| Formula | Space group | Theory | Remark | Result |
|---|---|---|---|---|
| beta-manganese pyrovanadate | - | r2SCAN+U | - | depth of the other spin channel's band edge below the valence band maximum 1.80 eV; conduction band edge splitting ΔEc between spin channels 0.34 eV |
| AuSi2As4 | I-42m | r2SCAN | - | real dielectric function ε1(633 nm) 9.3; imaginary part of the dielectric function at 633 nm 13 |
| rhombohedral Ba2HfIrO6 | R-3m | r2SCAN | - | per-atom electron population of the occupied Ba(5p) states 5.9; occupied Ba 5p band center relative to the Fermi level -12.35 eV; per-atom electron population of the occupied Hf(5d) states 1.8; occupied Hf 5d band center relative to the Fermi level -4.56 eV; per-atom electron population of the occupied Ir(5d) states 6.7; occupied Ir 5d band center relative to the Fermi level -3.68 eV |
| C12H9ClMnN8 | P-1 | r2SCAN+rVV10 | - | second-order elastic constant C24 -1.3 GPa; second-order elastic constant C25 1.2 GPa; second-order elastic constant C26 -5.0 GPa; second-order elastic constant C34 2.7 GPa; second-order elastic constant C35 5.6 GPa; second-order elastic constant C36 -0.3 GPa |
| orthorhombic ZrAl5 | Cmmm | r2SCAN | elastically unstable | second-order elastic constant C11 141 GPa; second-order elastic constant C12 84.2 GPa; second-order elastic constant C13 88.2 GPa; second-order elastic constant C22 134 GPa; second-order elastic constant C23 64.4 GPa; second-order elastic constant C33 167 GPa |
| tetragonal LaPd2P2 | P4/nmm | r2SCAN | - | worst-axis resistivity scaling figure of merit ρ0 × λ 51.1 ×10⁻¹⁶ Ω m² |
| AgMnSe2 | P-3m1 | r2SCAN | - | formation energy -0.5 eV atom⁻¹ |
| YPdAu2 | Pmmn | r2SCAN | - | atomic volume 19 Å³ per atom |
| tetragonal Zr4PdGe | P4/mcc | r2SCAN | - | Zr-site Vzz 4.06 ×10²¹ V/m²; quadrupole asymmetry parameter for zirconium 0.62; magnitude of CQ(Zr) 17.3 MHz; max. NQR freq. (Zr) 4.87 MHz; Pd-site Vzz -6.26 ×10²¹ V/m²; quadrupole asymmetry parameter for palladium 0.00 |
| tetragonal YFe2Al9 | I4_1/amd | r2SCAN | - | avg. Bader vol. (Y) 16.9 Å³; avg. Bader vol. (Fe) 28.4 Å³; avg. Bader vol. (Al) 12.7 Å³ |
| orthorhombic CaMg4Zn2 | Cmmm | r2SCAN | - | real dielectric function ε1(633 nm) -16; imaginary part of the dielectric function at 633 nm 12 |
| cubic ScCo4Zn | F-43m | r2SCAN | - | imaginary dielectric function ε2 (interband only) at 3 eV 13; imaginary dielectric function ε2 (interband only) at 5 eV 9.7 |